First-principles data

formula	space group	functional	result
monoclinic Re₂Yb₅O₁₂	C2/m, #12	r2SCAN meta-GGA	n(O 2p) per atom summed over filled states 4.9; DOS-weighted average of E − E_F over occupied O 2p states -4.30 eV
triclinic C₂H₆N₂S	P-1, #2	r2SCAN+rVV10	minimum H–N interatomic distance 1.02 Å; minimum C–H interatomic distance 1.09 Å; minimum C–N interatomic distance 1.33 Å; minimum C–S interatomic distance 1.72 Å